Simulation summary

With DFT-PBEsol, we obtain for RbLiWO4 (I-4) (-1.2% uniaxial strain along [001]) (remark: without LO-TO splitting) a highest zone-center phonon of 945 cm⁻¹.
With MACE-MPA-0 (machine-learned potential), we obtain for AlZr2 (I4/mcm, #140) (+3% uniaxial deformation along [100]) (remark: without LO-TO splitting) a highest zone-center phonon of 241 cm⁻¹.